First-principles data

crystal & method & reactant Si-O distance to the leaving group [Å] & total WMBO to the leaving ligand & relaxed force constant of the dissociating bond [N/m] & atoms-in-molecules (AIM) charge on the leaving ligand in the reactant [e] & bond snapping energy (electronic, unrelaxed fragments) [kJ/mol] \\
\hline
gas-phase reaction Si(NMe2)(OiPr)3 → Si(NMe2)(OiPr)2 + OiPr & PBE0-D3(BJ) & 1.635 & 0.76 & 466 & -0.83 & 520 \\
the gas-phase reaction Si(NMe2)2(OiPr)2 → Si(NMe2)2(OiPr) + OiPr & PBE0-D3(BJ) & 1.644 & 0.74 & 447 & -0.83 & 513 \\